Simulation summary

## Ba2MgBi2 in Cmc21, at 300 K
r2SCAN+rVV10 results
lattice thermal conductivity: 1.5 W m-1 K-1
κ_lat without phonon-isotope scattering: 1.5 W m-1 K-1
phonon thermal conductivity for a grain size of 100 nm: 1.1 W m-1 K-1
lattice thermal diffusivity αL: 1.5 mm²/s
constant-volume heat capacity: 1.02 MJ/(m³ K)
heat-capacity-weighted anharmonic phonon linewidth as a percentage of frequency: 1.6

## SnGd2S5 in Pbam, T = 300 K
r2SCAN results
a-axis phonon thermal conductivity κph: 2.4 W m-1 K-1
lattice thermal conductivity κl in the b direction: 3.2 W m-1 K-1
lattice thermal conductivity along [001]: 4.5 W m-1 K-1

## Sr6P3N in R-3, T = 600 K
r2SCAN+rVV10 results
a-axis phonon thermal conductivity κph: 1.3 W m-1 K-1
lattice thermal conductivity κl in the b direction: 1.3 W m-1 K-1
lattice thermal conductivity along [001]: 1.3 W m-1 K-1

## CoNd2BaS5 in I4/mcm, T = 300 K
r2SCAN results
lattice thermal conductivity: 1.6 W m-1 K-1
κ_lat without phonon-isotope scattering: 1.6 W m-1 K-1
phonon thermal conductivity for a grain size of 100 nm: 1.2 W m-1 K-1
lattice thermal diffusivity αL: 0.93 mm²/s
constant-volume heat capacity: 1.66 MJ/(m³ K)
heat-capacity-weighted anharmonic phonon linewidth as a percentage of frequency: 3.1

## MnNa6O4 in P63mc, T = 300 K
r2SCAN+U results
lattice thermal conductivity: 2.0 W m-1 K-1
κ_lat without phonon-isotope scattering: 2.0 W m-1 K-1
phonon thermal conductivity for a grain size of 100 nm: 1.7 W m-1 K-1
lattice thermal diffusivity αL: 0.72 mm²/s
constant-volume heat capacity: 2.71 MJ/(m³ K)
heat-capacity-weighted anharmonic phonon linewidth as a percentage of frequency: 6.5

## SrSe2O5 (strontium diselenite) in P-1, T = 600 K
r2SCAN results
lattice thermal conductivity: 0.83 W m-1 K-1
κ_lat without phonon-isotope scattering: 0.83 W m-1 K-1
phonon thermal conductivity for a grain size of 100 nm: 0.78 W m-1 K-1
lattice thermal diffusivity αL: 0.35 mm²/s
constant-volume heat capacity: 2.39 MJ/(m³ K)
heat-capacity-weighted anharmonic phonon linewidth as a percentage of frequency: 7.0

## D022 Ni3V, T = 600 K
r2SCAN results
remark: metallic, and in good metals electrons carry most of the heat; by r2SCAN, their part is 54 W/(m K) at 300 K; the lattice part leaves out scattering by electrons, so may be too high
lattice thermal conductivity: 11 W m-1 K-1
κ_lat without phonon-isotope scattering: 12 W m-1 K-1
phonon thermal conductivity for a grain size of 100 nm: 9.5 W m-1 K-1
lattice thermal diffusivity αL: 2.9 mm²/s
constant-volume heat capacity: 3.73 MJ/(m³ K)
heat-capacity-weighted anharmonic phonon linewidth as a percentage of frequency: 1.2

## olivine CoMgSiO4, T = 300 K
r2SCAN+U results
a-axis phonon thermal conductivity κph: 4.6 W m-1 K-1
lattice thermal conductivity κl in the b direction: 7.8 W m-1 K-1
lattice thermal conductivity along [001]: 8.3 W m-1 K-1

## Al9Mn3Si in P63/mmc, T = 600 K
r2SCAN results
remark: metallic, and in good metals electrons carry most of the heat; the lattice part leaves out scattering by electrons, so may be too high
a-axis phonon thermal conductivity κph: 3.5 W m-1 K-1
lattice thermal conductivity κl in the b direction: 3.5 W m-1 K-1
lattice thermal conductivity along [001]: 4.0 W m-1 K-1

## Ba2AlH7 in C2/c, at 600 K
r2SCAN results
lattice thermal conductivity: 2.0 W m-1 K-1
κ_lat without phonon-isotope scattering: 2.0 W m-1 K-1
phonon thermal conductivity for a grain size of 100 nm: 1.6 W m-1 K-1
lattice thermal diffusivity αL: 0.90 mm²/s
constant-volume heat capacity: 2.23 MJ/(m³ K)
heat-capacity-weighted anharmonic phonon linewidth as a percentage of frequency: 6.7

## Cr5B3 in I4/mcm, T = 600 K
r2SCAN results
remark: metallic, and in good metals electrons carry most of the heat; the lattice part leaves out scattering by electrons, so may be too high
lattice thermal conductivity: 24 W m-1 K-1
κ_lat without phonon-isotope scattering: 25 W m-1 K-1
phonon thermal conductivity for a grain size of 100 nm: 14 W m-1 K-1
lattice thermal diffusivity αL: 5.7 mm²/s
constant-volume heat capacity: 4.21 MJ/(m³ K)
heat-capacity-weighted anharmonic phonon linewidth as a percentage of frequency: 0.80

## WMoO4 in Cmmm, at 300 K
r2SCAN+U results
lattice thermal conductivity: 39 W m-1 K-1
κ_lat without phonon-isotope scattering: 41 W m-1 K-1
phonon thermal conductivity for a grain size of 100 nm: 21 W m-1 K-1
lattice thermal diffusivity αL: 15 mm²/s
constant-volume heat capacity: 2.62 MJ/(m³ K)
heat-capacity-weighted anharmonic phonon linewidth as a percentage of frequency: 0.85